Crystal, Space group, Case, Method, WF [eV]
Ru2CeB2C, I4/mmm, (112) facet, r²SCAN, 3.91
Cu2HfSi2, I4/mmm, (103) facet, r²SCAN, 4.48
Ta4YC5, I4/m, (001) facet, r²SCAN, 3.03
Re3V, Pm-3n, (100) facet, r²SCAN, 4.60
ScNi2Zn, Fm-3m, "(110) surface, no spin", r²SCAN, 3.91
Os2NbHf, Fm-3m, (111) facet, r²SCAN, 3.46
Rh2ZrY, Fm-3m, (110) facet, r²SCAN, 3.59
RhZr, Cmcm, (010) facet, r²SCAN, 3.89